Calculated properties

## GaNb(PO4)2(SO4) (space group Cc)
r2SCAN results
mean electron mass: 4.50 m_e